Computed values

r2SCAN predicts that Y2FeRh4B4 (Fmmm) has a CIE L* of 79, a colour parameter a* of -3, a b* of 5 and a colour coordinate C* (CIELAB) of 6.
r2SCAN predicts that Zr₅GeBi₃ (P6₃/mcm, hexagonal) has a CIE L* of 75, a colour parameter a* of 2, a b* of 3 and a colour coordinate C* (CIELAB) of 4.
r2SCAN gives CaIn₂Ga (P4/mmm, tetragonal) a CIE L* of 93, a colour parameter a* of 0.00, a b* of 1 and a colour coordinate C* (CIELAB) of 1.
r2SCAN gives Ba3Pb2PaO9 (P-3m1) a CIE L* of 48, a colour parameter a* of -2, a b* of -8 and a colour coordinate C* (CIELAB) of 8.
r2SCAN gives Sr₂PtGa₂ (C2/m, monoclinic) a CIE L* of 83, a colour parameter a* of -4, a b* of 15 and a colour coordinate C* (CIELAB) of 15.
r2SCAN gives ordered Ba₀.₅Sr₀.₅In₀.₅Ga₀.₅ (Amm2, orthorhombic) a CIE L* of 76, a colour parameter a* of -3, a b* of 1 and a colour coordinate C* (CIELAB) of 3.
r2SCAN gives RhIrZn2 (Fm-3m) a CIE L* of 73, a colour parameter a* of 1, a b* of -4 and a colour coordinate C* (CIELAB) of 4.
r2SCAN predicts that Sr₂Pt₄GaSn₃ (P4̄m2, tetragonal) has a CIE L* of 83, a colour parameter a* of -2, a b* of 11 and a colour coordinate C* (CIELAB) of 12.
r2SCAN predicts that Y₆C₃OS₂ (C2/m, monoclinic) has a CIE L* of 62, a colour parameter a* of 0.00, a b* of 4 and a colour coordinate C* (CIELAB) of 4.
r2SCAN predicts that NbVCrFe (F4̄3m, cubic) has a CIE L* of 80, a colour parameter a* of 1, a b* of 3 and a colour coordinate C* (CIELAB) of 3.
r2SCAN gives SrPtAs (P6₃/mmc, hexagonal) a CIE L* of 79, a colour parameter a* of 0.00, a b* of 26 and a colour coordinate C* (CIELAB) of 26.
r2SCAN predicts that Mg₂MnTaN₄ (P2/m, monoclinic) has a CIE L* of 61, a colour parameter a* of -1, a b* of -6 and a colour coordinate C* (CIELAB) of 6.